r²SCAN predicts that Cu at the Σ9 (221)[1-10] symmetric tilt grain boundary in fcc Rh (substituting for Rh 1.7 Å from the boundary plane, one solute atom per 0.87 nm²) (remark: this method missed its lab check) has a segregation energy from a substitutional site in bulk Rh (negative if bound) of -0.12 eV.